Formula	Symmetry	Functional	Result
CoRu	Pmma	DFT-r2SCAN	intensity reflection coefficient at 450 nm 72 %; intensity reflection coefficient at 550 nm 69 %; intensity reflection coefficient at 633 nm 70 %; intensity reflection coefficient at 650 nm 70 %
CsLaCdSe3	Cmcm	r2SCAN+rVV10	distance between the nearest cadmium and selenium atoms 2.61 angstrom; distance between the nearest lanthanum and selenium atoms 3.02 angstrom; distance between the nearest cesium and selenium atoms 3.62 angstrom